DFT results

1. α-Al2O3 [R-3c, #167], carbon incorporated on the oxygen sublattice (CO): r2SCAN (remark: the spin is unsure) no. of unpaired e⁻ (charge +6) 0.0, no. of unpaired e⁻ (charge +5) 1